{"compound": "AlN(0001) slab with three F adatoms per four first-layer Al atoms", "system": "surface Al atom (bonded to 3 N, and to Cl of the adsorbate; 1.8 Å below the adsorbate-free surface's top heavy atom) beside reacted SiCl4 (split into Cl3Si (on F) and Cl (on Al)), θ = 1.00 nm⁻²", "method": "r2SCAN ΔSCF on r2SCAN+rVV10 geometries", "remark": "its lab check passed, but had no case like this; the slab has an unscreened polarization field; other products may be lower", "final-state (screening) part of the Al 2p3/2 shift (relative to the substrate's own line) [eV]": 0.11}